Calculated properties

* Zr9Sn3C8 (0001) surface [R-3m, rhombohedral]: DFT (r2SCAN) (remark: on (0001), with the saddle 0.95 eV below the gas) kinetic barrier to dissociative adsorption of O2 gas with the r2SCAN meta-GGA 0.00 eV